{"compound": "F6PdRu", "space_group": "R-3, rhombohedral", "method": "DFT-PBEsol", "remark": "doubtful: two programs disagree under PBEsol", "density of states within about 0.2 eV of the Fermi energy [states/eV per atom]": 0.759}
{"compound": "L12 TaCo3", "space_group": "Pm-3m", "system": "-0.75% biaxial strain in the (001) plane", "method": "DFT-r2SCAN", "density of states within about 0.2 eV of the Fermi energy [states/eV per atom]": 0.684, "average electron speed at the Fermi level [10⁵ m/s]": 3.034, "energy relative to the unstrained structure [meV/atom]": 1.875, "⟨σ∥⟩ (tension positive) [GPa]": -3.460}
{"compound": "InRuSc2", "space_group": "P4/mmm, tetragonal", "method": "mBEEF", "density of states within about 0.2 eV of the Fermi energy [states/eV per atom]": 0.346}
{"compound": "Mo2Te6Ti", "space_group": "C2/m, monoclinic", "system": "on the lattice of Zr2TiTe6", "method": "DFT-HSE06", "density of states within about 0.2 eV of the Fermi energy [states/eV per atom]": 0.356}